With r²SCAN+rVV10, we obtain for La4Ga6O15 in Ima2 a ΔEf of -2.8 eV atom⁻¹.
With r²SCAN, we obtain for ScZrNb18V18C38 in R-3 a density ρ of 6.79 g/cm^3, an energy relative to competing phases of 96 meV per atom, a cohesive energy (E_coh) of 7.10 eV atom⁻¹ and a Fermi-level density of states of 0.43 per eV per atom.
Calculations on NaY2TiO5Cl in P4/nmm with HSE06 yield a calculated band-gap energy of 3.7 eV.
Calculations on Na3Al2(PO4)3 in Ia-3d with HSE06 yield a calculated smallest direct gap of 7.61 eV.